Calculated properties

| formula | method | remark | inverse interface capacitance 1/C_i (ions relaxed) [m²/F] | relaxed-ion interfacial contribution to the equivalent oxide thickness [Å] |
|---|---|---|---|---|
| monoclinic ScAl3N4(010) grown on hexagonal WC(11-20) | r²SCAN+rVV10 | an idealized interface; this method failed its lab check | -0.7 | -0.2 |
| rock-salt MgO(100) grown on graphene | r²SCAN+rVV10 | an idealized interface; this method failed its lab check | 7.6 | 2.6 |
| tetragonal LaOBr(001) grown on cubic TiC(100) | r²SCAN+rVV10 | an idealized interface; this method failed its lab check | 6.4 | 2.2 |
| cubic LaAlO3(110) (distorted by relaxation) grown on rutile RuO2(100) | r²SCAN+rVV10 | an idealized interface; this method failed its lab check | 1.2 | 0.4 |
| orthorhombic SrHfO3(010) grown on fcc Pt(100) | r²SCAN+rVV10 | an idealized interface; this method failed its lab check | -0.1 | 0.0 |
| zircon-type HfSiO4(101) grown on fcc Rh(100) | r²SCAN+rVV10 | an idealized interface; this method failed its lab check | 0.5 | 0.2 |
| Pnma YF3(111) on Fm-3m Rh(110) | r²SCAN+rVV10 | an idealized interface; this method failed its lab check | 0.9 | 0.3 |
| rhombohedral YOF(0001) grown on fcc Ni(111) | r²SCAN+rVV10 | an idealized interface; this method failed its lab check | -0.2 | -0.1 |
| trigonal Mg(OH)2(0001) grown on 1L-MoS2 | r²SCAN+rVV10 | an idealized interface; this method failed its lab check | 7.5 | 2.6 |
| monoclinic La2Si2O7(001) grown on fcc Pt(100) | r²SCAN+rVV10 | an idealized interface; this method failed its lab check | 2.4 | 0.8 |
| tetragonal LaOCl(001) grown on hexagonal WN(10-10) | r²SCAN+rVV10 | an idealized interface; this method failed its lab check | 4.8 | 1.6 |
| orthorhombic YF3(111) grown on bcc Nb(110) | r²SCAN+rVV10 | an idealized interface; this method failed its lab check | -1.1 | -0.4 |
| fluorite CaF2(111) grown on 1L-HfSe2 | r²SCAN+rVV10 | an idealized interface; this method failed its lab check | 6.0 | 2.1 |
| rhombohedral YOF(0001) grown on 1L-WS2 | r²SCAN+rVV10 | an idealized interface; this method failed its lab check | 11.0 | 3.8 |
| tetragonal Zr3GeO8(101) grown on hexagonal WC(11-20) | r²SCAN+rVV10 | an idealized interface; this method failed its lab check | 0.3 | 0.1 |
| hexagonal BeO(11-20) grown on cubic HfN(100) | r²SCAN+rVV10 | an idealized interface; this method failed its lab check | 0.5 | 0.2 |
| a-Si3N4 grown on Si(111), slab 3 of 3 | r²SCAN+rVV10 | an idealized interface; not checked against measurements | 2.2 | 0.8 |
| P4/nmm LaOBr(001) on Fm-3m Ag(100) | r²SCAN+rVV10 | an idealized interface; this method failed its lab check | 1.7 | 0.6 |
| Ia-3 La2O3(110) on Fm-3m Pd(110) | r²SCAN+rVV10 | an idealized interface; this method failed its lab check | 0.9 | 0.3 |